Computed values

Formula  Case  Functional  Remark  Migration barrier over 10 Å from the lowest-energy site [eV]
Cu atom added to borophosphosilicate glass (3 B : 2 P : 14 Si)  charge +1, mean over cells  DD-PBE0 on r2SCAN geometries  not checked against measurements; the glass is a bond-switching model; a lower path may be missing  1.80
nickel interstitial in amorphous Al2O3  charge 0, mean over cells  HSE06 on r2SCAN geometries  not checked against measurements; a learned potential made the glass; an electronic state is unsure  2.07
calcium interstitial in amorphous AlN  charge +2, mean over cells  DD-PBE0 on r2SCAN geometries  not checked against measurements; a learned potential made the glass; a lower path may be missing  3.43
potassium interstitial in amorphous AlN  charge +1, mean over cells  HSE06 on r2SCAN geometries  not checked against measurements; a learned potential made the glass; a lower path may be missing  4.44
interstitial Bi atom in amorphous hydrogenated silicon carbonitride, a-SiCN:H, containing 39 at.% H  charge 0, mean over cells  DFT-r2SCAN  not checked against measurements; the glass is a bond-switching model; charge or spin leaves the guest in some cells; an electronic state is unsure  2.08
copper interstitial in amorphous GeSe  charge 0, mean over cells  PBEsol on r2SCAN geometries  not checked against measurements; a learned potential made the glass; charge or spin leaves the guest in some cells; an electronic state is unsure  0.82
an extra Ru atom in amorphous HfSiO4  charge +2, mean over cells  r2SCAN+rVV10 on r2SCAN geometries  not checked against measurements; a learned potential made the glass  1.96
an extra Li atom in densified amorphous SiO2  charge 0, mean over cells  DFT-r2SCAN  not checked against measurements; the glass is a bond-switching model; charge or spin leaves the guest in some cells  0.90
Al atom added to borophosphosilicate glass (3 B : 2 P : 14 Si)  charge 0, mean over cells  HSE06 on r2SCAN geometries  not checked against measurements; the glass is a bond-switching model; charge or spin leaves the guest in some cells; a saddle is unconfirmed; a lower path may be missing  5.15
normal-density amorphous SiO2 prepared by bond switching with a single Na interstitial  charge 0, mean over cells  DFT-r2SCAN  not checked against measurements; the glass is a bond-switching model; charge or spin leaves the guest in some cells  0.31
single Li impurity in porous organosilicate glass (SiCOH) with methyl groups numbering two-thirds of the Si atoms  charge +1, mean over cells  DFT-r2SCAN  not checked against measurements; the glass is a bond-switching model  0.69
extra Sr atom in fluorosilicate glass (SiOF) with 7% F  charge +2, mean over cells  r2SCAN+rVV10 on r2SCAN geometries  not checked against measurements; the glass is a bond-switching model  0.96
an extra Li atom in amorphous silicon oxycarbide with 9% C and no H  charge +1, mean over cells  HSE06 on r2SCAN geometries  not checked against measurements; the glass is a bond-switching model  0.80
extra zinc atom in CH2-bridged organosilicate glass (SiCOH) with a CH2 bridge fraction of 0.25  charge 0, mean over cells  PBEsol on r2SCAN geometries  not checked against measurements; the glass is a bond-switching model  2.57
rubidium interstitial in amorphous Si3N4  charge +1, mean over cells  PBEsol on r2SCAN geometries  not checked against measurements; a learned potential made the glass; the guest binds to a flaw of the glass in some cells; a lower path may be missing  6.66
an extra Mo atom in amorphous SiOCN with 11% H  charge +1, mean over cells  HSE06 on r2SCAN geometries  not checked against measurements; the glass is a bond-switching model; an electronic state is unsure; a lower path may be missing  1.97